Simulation summary

[optB88-vdW//rev-vdW-DF2] Ni12P5 (I4/m) (remark: not checked against measurements; has imaginary modes): harmonic enthalpy of formation at 298 K (from solid Ni and black phosphorus) = -0.427 eV/atom
[HSE06 on r2SCAN geometries] non-crystalline In-Ga oxide of metal composition In:Ga = 1:2, O atom (neighbours Ga at 1.88 Å (which has 5 O), Ga at 1.91 Å (5 O), In at 2.02 Å (5 O); 2.51 Å from the defect) at an O vacancy holding one H (charge -1; as H on metal; the missing O was bonded to 2 In and 2 Ga; nearest metals Ga at 1.9 Å, Ga at 2.4 Å, In at 2.5 Å, In at 2.6 Å and In at 2.7 Å) (remark: such values missed their lab check; a learned potential made the glass; metals trap two of the electrons, and in HSE06 such forms are almost never as stable as charge +1): quadrupole coupling C_Q of ¹⁷O = 5.90 MHz, field-gradient asymmetry η = 0.07
[HSE06 on r2SCAN geometries] amorphous phase of In-Ga-Zn-O with 1:1:2 cation stoichiometry, O atom (bonded to 4 Zn; 2.92 Å from the defect) at interstitial H (charge +1; as a hydroxyl; nearest metals Zn at 2.5 Å, Zn at 2.6 Å, In at 2.8 Å, Zn at 2.8 Å and Zn at 2.9 Å) (remark: such values missed their lab check; a learned potential made the glass): quadrupole coupling C_Q of ¹⁷O = -0.93 MHz
[HSE06 (relaxed in HSE06)] an O vacancy holding two H in amorphous InGaZnO4 (cooled at 270 K/ps), 8 sampled sites that can trap electrons, Fermi level at the conduction band minimum (remark: a learned potential made the glass; not checked against measurements): share of sites whose stable charge is +2 = 100 %
[PBEsol] Ga0.75Sc0.25N in the flat-layer P6_3/mmc-type hexagonal structure (planarity imposed), 50% of cation sites occupied by Al, stress-free, one quasi-random Al24Sc12Ga12N48 cell (remark: not checked against measurements): energy relative to the wurtzite phase = 140.2 meV per formula unit
[HSE06 on r2SCAN geometries (VASP)] cubic GaAs (F-43m), Ti_Ga at the ESF on the (111) plane, charge +1 (remark: not checked against measurements; uncertain by about 0.005 eV from the potential step across the fault): segregation energy (on the site nearest the fault plane, negative if bound, from the side of the polar fault on which the guest's energy is lower) = -0.046 eV, segregation energy (on the lowest site near the fault, negative if bound, from the side of the polar fault on which the guest's energy is lower) = -0.064 eV
[PBEsol ΔSCF on r2SCAN geometries] wurtzite GaN (P63mc), interstitial F, charge -1, atom: N with 4 Ga at 1.91 to 2.00 Å and 1 F at 2.43 Å, 2.4 Å from the defect (remark: such values missed their lab check): core-level N 1s binding-energy shift (relative to the perfect crystal) = -0.76 eV
[PBEsol on r2SCAN+rVV10 geometries] rutile TiO2 with 1 Si for Ti in 8 formula units, (110) film clamped to the lattice of SnO2, space group P1, the ideal rutile cell's axes a ≤ b (remark: this method missed its lab check; for one orientation of the dopants): optical permittivity along a = 5.94, optical permittivity along b = 5.82, optical permittivity along c = 6.41
[r2SCAN] Pca2₁ ZrO2 with 6.25% Ce on the cation sites, (001) film at -2% biaxial strain, one quasi-random Zr30Ce2O64 cell, uniform polarization reversal through the tetragonal structure (remark: the same calculation in r2SCAN+rVV10 missed its lab check; real films switch at far lower fields): intrinsic coercive field from the path's steepest slope (forward) = 9.2 MV/cm, intrinsic coercive field from the path's steepest slope (backward) = 8.7 MV/cm
[PBE0-D3(BJ)//ωB97X-D3(BJ)] electron-impact dissociative attachment of SiHBrI gas forming SiBrI and H⁻ (remark: not checked against measurements): thermochemical threshold energy at 0 K = 1.54 eV
[r2SCAN+rVV10] wurtzite Al0.75Sc0.25N with 8.33% Ga on the cation sublattice, (0001) film at +2% biaxial strain, one quasi-random Al32Sc12Ga4N48 cell, single domain (remark: this method missed its lab check): piezoelectric constant d33,f of a clamped film (along its normal) = 13.14 pm/V
[binary-encounter-Bethe (BEB) theory on Hartree-Fock orbitals with an ωB97M-V threshold] gaseous WF2Cl, name: chlorodifluorotungsten (remark: not checked against measurements; Hartree-Fock's electronic state may differ from DFT's): peak total electron-impact ionization cross section = 9.01 Å², electron energy at the peak of the ionization cross section = 88 eV
[r2SCAN ΔSCF on r2SCAN+rVV10 geometries] clean NiSi(010) (Pnma setting, b the shortest axis), Mo atom (bonded to O and 4 Cl, and to Si and Ni of the surface) of intact adsorbed MoOCl4, coverage 0.89 per nm² (remark: its lab check passed, but had no case like this; the thin slab distorts; the surface is metastable, as it has a lower form; its calibration, in a metal, may not carry over; at best metastable, as a reacted form is lower; less sure for a transition metal in a compound): core-level Mo 3d5/2 binding energy (from the Fermi level, calibrated to one measured line) = 228.90 eV
[r2SCAN] non-crystalline Ga-Zn oxide of metal composition Ga:Zn = 5:1, Ga atom (with a share of the trapped electrons; neighbours O at 1.92, 2.07 and 2.16 Å; H at 1.70 Å; nearest metal Ga at 2.54 Å; 1.17 Å from the defect) at an O vacancy holding one H (charge -1; as H on metal; the missing O was bonded to 2 Ga and 1 Zn; nearest metals Ga at 1.2 Å, Ga at 1.8 Å, Zn at 2.5 Å, Ga at 3.3 Å and Ga at 3.3 Å) (remark: such values missed their lab check; a learned potential made the glass; metals trap two of the electrons, and in HSE06 such forms are almost never as stable as charge +1; the sign means little, as η is near 1): quadrupole coupling C_Q of ⁷¹Ga = 22.2 MHz, field-gradient asymmetry η = 0.85
[ωB97M-V//r2SCAN+rVV10] MgCl2(10-14), reaction Mg(hfac)* + Cl* + Hhfac(g) → Mg(hfac)2* + HCl(g) at a top Mg atom (originally bonded to 5 Cl), 1.56 nm² cell (remark: not checked against measurements): reaction energy of the ligand's uptake = -0.39 eV
[a collision-limit estimate on PBE0-D3(BJ)] the gas-phase reaction Zr(nPr)4 → Zr(nPr)3 + nPr (remark: not checked against measurements): log10 of an upper bound on the high-pressure rate constant in s⁻¹ (200 °C) = -11.0, log10 of an upper bound on the high-pressure rate constant in s⁻¹ (300 °C) = -5.6, log10 of an upper bound on the high-pressure rate constant in s⁻¹ (400 °C) = -1.7
[ωB97M-V/SMD//B3LYP-D4] splitting of the silicon–bromine bond of Si(SiH3)3–Br (a cluster mimicking silicon etched with a halogen) by HF2⁻ in water, 3 further explicit waters, etchant at 1 mol/L, associative path (remark: this method missed its lab check; no saddle was found, so a constrained structure stands in for it): electronic energy of the first transition state relative to the separated reactants (Si-F forms) = -27.5 kJ/mol, electronic energy of the second transition state relative to the separated reactants (Si-Br breaks) = -21.3 kJ/mol
[PBE0-D3(BJ)//ωB97X-D3(BJ)] gas-phase dissociation HfI(NMe2) → Hf(NMe2) + I (remark: not checked against measurements; includes a large, rough spin-orbit shift): bond dissociation energy at 0 K = 3.72 eV
[HISS] hydrogen interstitial near the heterointerface of an amorphous HfO2 film on amorphous In2O3, 2.1 Å into the amorphous In2O3 from interface 2, bonded to 1 O at charge +1, bonded to 1 In at charge -1 (remark: one site in one model; shallow levels aren't counted): stable charge across the gap of amorphous In2O3 = 1 e
[B2GP-PLYP-D3(BJ)//ωB97X-D3(BJ)] gas-phase dissociation WOCl4(PMe3) → WCl4(PMe3) + O (remark: not checked against measurements): bond dissociation energy at 0 K = 5.88 eV
[DD-PBE0] interstitial N2 in amorphous In-Ga-O (In:Ga = 1:1), at a site beside a void where it rests at charge 0 as an N2 molecule, with N bonded to no metal, and N bonded to no metal, Fermi level at the conduction band minimum, against N2 gas (remark: a learned potential made the glass; not checked against measurements; without dispersion; one site in one model): formation energy (charge 0) = 2.09 eV
[transition-state theory on HSE06-D3(BJ)//r2SCAN+rVV10] amorphous SiO2 with 4.1 OH per 100 Å² of surface, reaction O-H* + MoOCl4 → O-MoOCl3* + HCl at a full inhibitor layer of trimethoxy(propyl)silane (bound by Si(nPr)(OMe)3 + H* → SiC5H13O2* + CH4O; 2.8 per nm²), less one molecule per cell,, 1.45 nm² cell, gas at 10 Pa (remark: not checked against measurements; one patch of a glass that a learned potential made; the slab has a lower form; with estimated vibrations): log10 of the net rate per site in s⁻¹, ignoring competing reactions (250 °C) = 1.6, log10 of the net rate per site in s⁻¹, ignoring competing reactions (400 °C) = 1.0, log10 of the net rate per site in s⁻¹, ignoring competing reactions (550 °C) = 0.7
[r2SCAN+rVV10] 3-atom Rh cluster adsorbed on H-passivated Ge(100)-2×1, one H bonded to every dimer atom, lowest form found, including any reaction with the surface (remark: it reacts with the surface, and a lower structure may well be missing): shortest Rh-Rh distance within the cluster = 2.93 Å, shortest distance to a surface H atom = 1.62 Å, net Bader charge on the cluster = -1.17 e, net Hirshfeld spin moment on the cluster = 0.3 μB, adhesion energy against the free cluster frozen in this shape (positive if bound) = 11.29 eV
[r2SCAN + defect scattering theory] PtSi (Pnma), interstitial F (remark: not checked against measurements; the crystal distorts easily, so it may depend on the cell; a host atom left its site as it relaxed): residual resistivity in the dilute limit (averaged over directions) = 29.5 μΩ cm per at.%